Calculated properties

MnCo5 (space group No. 189)
functional: DFT (r2SCAN)
remark: In frozen waves, with the same functional and other k-points, the mode nearest to the one at 35i cm⁻¹ lies at 36, so that frequency is doubtful
bulk modulus (K): 195 GPa

LaRh2Si2 (space group No. 139)
functional: DFT (r2SCAN)
bulk modulus (K): 125 GPa